## Sn4S3Se5 in P3m1
PBE+D3(BJ) results
volume per atom: 23.1 Å3/atom

## LiNO3 in R-3c, #167
DFT (r2SCAN) results
volume per atom: 9.3 Å3/atom

## W2TeO9 in P4/mmm, -1% biaxial strain in the (001) plane
PET-OMAD-S (machine-learned potential) results
volume per atom: 13.9 Å3/atom

## MgGeSn2O6 in R3, #146
MACE-MPA-0 (machine-learned potential) results
volume per atom: 12.7 Å3/atom